Crystal; Space group; Method; Cell length a [angstrom]; Unit-cell parameter c [angstrom]; lab value
vanadium aluminum carbide (V2AlC); #194; r2SCAN; 2.886; 13.117; a = 2.91, c = 13.1 Å (MAX phase, single crystal)